transition-state theory on r2SCAN+rVV10 predicts that the reaction Ru(tmm)(CO)3 → C7H5O3Ru* + H* (by C-H scission; Ru(tmm)(CO)3 = tricarbonyl(trimethylenemethane)ruthenium) at a full inhibitor layer of ethanol (bound by EtOH → C2H5O* + ½ H2; 4.2 per nm²), less one molecule per cell, on bare Pt(111) (1.67 nm² cell, gas at 10 Pa) (remark: not checked against measurements; with estimated vibrations) has an Arrhenius activation energy at 250 °C, relative to the adsorbed state of 1.03 eV, a log10 of the prefactor of the reaction from the adsorbed state in s⁻¹ at 250 °C of 11.8, a decadic logarithm of the rate coefficient in s⁻¹ for reaction out of the adsorbed state at 250 °C of 1.8, a log10 of the back-reaction rate constant in s⁻¹ at 250 °C of 7.1 and a base-10 logarithm of the reactive sticking coefficient, 250 °C of -9.3.
PBE0-D3(BJ)//ωB97X-D3(BJ) gives the formation of the TaH2⁺/Cl⁻ ion pair in electron collisions with free TaH2Cl molecules (remark: not checked against measurements) a thermodynamic threshold energy at 0 K of 9.13 eV.
r2SCAN+rVV10 gives RuAl(110) slab, initially bare, with Br surface coverage of 8.0 atoms per square nanometre (cell area 1.00 nm²) (remark: r2SCAN+rVV10's magnetism here may be an artefact) an initial-state mean Bader charge of the surface ruthenium atoms that go on to bond 2 added Br of -1.83 e, a mean Bader charge of surface Ru bonded to 2 added Br, after modification of -1.36 e, an average initial length of the Ru–Al back bonds left unbroken by the modification, for surface Ru atoms that bond to 2 added Br of 2.577 Å and a final mean length of surviving Ru–Al back bonds at surface Ru coordinated by 2 added Br of 2.612 Å.
r2SCAN molecular dynamics predicts that the recoil ejection of Al from the surface of bare α-Al2O3(0001) (kick 25° from the outward normal at a random open azimuth to the Al atom, which has 3 Al-O bonds to the surface and is outermost, 1.37 nm² cell at 0 K) (remark: not checked against measurements) has a recoil energy at the ejection threshold of 18.0 eV and a threshold recoil energy / frozen-atom removal energy of 1.26.
HSE06 + Boltzmann transport with a constant mean free path predicts that filled skutterudite LaPt4Ge12 (at the r2SCAN equilibrium geometry) (remark: not checked against measurements) has a transverse orbital magnetoresistance Δρ/ρ at Bλ = 100 T nm (averaged over three axes) of 6.0 %, a transverse orbital magnetoresistance Δρ/ρ at Bλ = 1000 T nm (averaged over three axes) of 120 %, a three-axis-averaged longitudinal orbital magnetoresistance at Bλ = 100 T·nm of 3.3 % and a three-axis-averaged longitudinal orbital magnetoresistance at Bλ = 1000 T·nm of 44 %.
PBEsol (partly with r2SCAN force constants) + T-matrix and Boltzmann transport gives H on O's site in monoclinic ZrO2 [P21/c] (threefold O site, charge +1, no free-carrier scattering, 1e20 defects/cm³) (remark: the same calculation in r2SCAN missed its lab check on dopants that give free carriers; the defect's scattering is probably a little low; the host's anharmonic force constants fit less well than usual) an average phonon-defect scattering rate at 1.5 THz of 0.58 ns⁻¹, an average phonon-defect scattering rate at 2 THz of 1.9 ns⁻¹, an average phonon-defect scattering rate at 3 THz of 13 ns⁻¹, an average phonon-defect scattering rate at 4 THz of 40 ns⁻¹, an average phonon-defect scattering rate at 6 THz of 52 ns⁻¹ and an average phonon-defect scattering rate at 8 THz of 65 ns⁻¹.
RPBE gives a Si dangling bond (backed by three Si, a model of the Pb1 centre) near the interface of Si4O5N2 layer on Si(001) (1.0 Å into the Si from interface 2, total charge 0, reaction: Si• + H2 → Si-H + H) (remark: one path at one site in one model; the released atom ends up bonded, not free; the same calculation in HSE06 missed its lab check) an activation energy of the forward reaction of 0.86 eV, an E_TS − E_FS of 0.45 eV and a reaction energy of 0.40 eV.
r²SCAN predicts that a single Na interstitial in amorphous SiO2 containing one OH group for every six Si atoms (q = +1, midgap Fermi level, mean over the most stable site in each supercell) (remark: not checked against measurements; the glass is a bond-switching model) has a formation energy with μ_Na = E(bulk Na) of -2.19 eV and a solution energy relative to a free Na atom of -3.27 eV.
r2SCAN+rVV10 on rescaled rev-vdW-DF2 geometries gives Cl in place of one Ta atom 3.3 Å below the N-terminated ε-TaN(10-11) surface (remark: the same calculation in rev-vdW-DF2 missed its lab check on pure metals) an E_sub (Cl from HCl(g) − ½H2(g), Ta to Ta(s)) of 6.63 eV.
DD-r2SCAN gives interstitial B in diamond cubic Si [Fd-3m] (in its lowest form at each charge) a charge-state +1 relaxation volume, Fermi level pinned to the valence band edge of -3.4 Å^3, a relaxation volume ΔV_rel of the +1 charge state, Fermi energy at the conduction band edge of -6.1 Å^3, a linear strain dependence of the formation energy under in-plane biaxial tension on (001), defect charge +1, Fermi level pinned at the valence band edge of 27 meV/%, a strain derivative of the defect formation energy for uniaxial stress along [110] (tensile strain positive), charge state +1, E_F at the VBM, minimum over defect orientations of 3 meV/% and a max. dE_f/dε over orientations (uniaxial stress ∥ [110], tensile ε > 0, q = +1, E_F = E_VBM) of 22 meV/%.
r²SCAN gives F impurity at the Σ5 (210)[001] symmetric tilt grain boundary in face-centered cubic Rh (most stable solute configuration, Γ = 1/0.81 atoms/nm²) a nearest Rh neighbour distance from the F solute of 2.14 Å, a QTAIM charge of the F solute of -0.70 e and a Voronoi atomic volume of segregated F of 12.3 Å^3.
r2SCAN+rVV10 on rescaled PBEsol geometries gives the cadmium impurity atom on the (111) facet of palladium (Pd) [Fm-3m, #225] (close-packed B step (triangular riser) of the non-reconstructed (332) vicinal face, 12.7 Å terrace width, Cd line density 1 per 8.2 Å of step, reference state: Cd dopant in a topmost-layer Pd site midway across the terrace) (remark: not checked against measurements; run without spin, though the metal is nearly magnetic) a site energy of the solute embedded in the step edge in place of one palladium atom of -0.16 eV, a site energy for substitution of a top-layer Pd atom at the foot of the step of 0.19 eV, a site energy as a step-attached adatom (extra Pd atom referenced to the bulk) of 0.16 eV and a site energy of the solute adsorbed on the terrace, with a bulk reservoir for the extra palladium atom of 0.87 eV.
r2SCAN+rVV10 gives the band of the symmetric C-H stretch of CH2 bonded to two C (mixed with the symmetric C-H stretch of CH3 bonded to C; one mode per cell) at the reacting site after the step N-H* + Si(nPr)Cl3 → N-Si(nPr)Cl2* + HCl on β-Si3N4(0001) with surface densities of 6.0 nm⁻² for NH2 and 6.0 nm⁻² for NH (simulation cell of 1.5 nm²) (remark: not checked against measurements; the product may have lower forms) an infrared band strength per cell for out-of-plane polarisation of 0.0 km/mol.
binary-encounter-Bethe (BEB) theory on Hartree-Fock orbitals with an ωB97M-V threshold predicts that gaseous AsHMe2 (name: dimethylarsine) (remark: not checked against measurements) has a maximum total electron ionization cross section σ_max of 10.4 Å² and a peak position of the electron-impact ionization cross section of 66 eV.
HSE06 predicts that Mn-for-Zr substitution in a freestanding 1T-phase ZrS2 monolayer (remark: such sites, shapes and spins missed their lab check) has a net spin magnetic moment (q = 0) of 3 μ_B, a d_min(Mn–S) in charge state 0 of 2.41 Å, a Mn Bader charge, charge state 0 of 1.38 e, a net spin magnetic moment (q = -1) of 4 μ_B, a d_min(Mn–S) in charge state -1 of 2.42 Å and a Mn Bader charge, charge state -1 of 1.37 e.
r2SCAN+rVV10//PBE0-D3(BJ) gives the gas-phase reaction CH2CHNH2 → CH2CH + NH2 (remark: not checked against measurements) a ΔH_298K of reaction of 407.3 kJ mol⁻¹.